crystal	space group	system	functional	result
NbSi₂C₃	Imm2, orthorhombic	-	vdW-DF-cx	average DOS within approximately ±0.2 eV of the Fermi level 0.403 states/eV per atom
Fe3Al	I4/mmm	Pb substituting for Al, 1 in 8	BEEF-vdW	average DOS within approximately ±0.4 eV of the Fermi level 0.887 states/eV per atom; spin polarisation in the vicinity of the Fermi level -40.31 %; net spin magnetisation per cell 48.28 μ_B; maximum site-projected spin moment 2.423 μ_B
Ca₂MoWO₈	P2/c, monoclinic	-	DFT-r2SCAN	V/N 13.1 A^3/atom
PdP2S6	C2	-	r2SCAN+D3(BJ)	theoretical bandgap 0.71 eV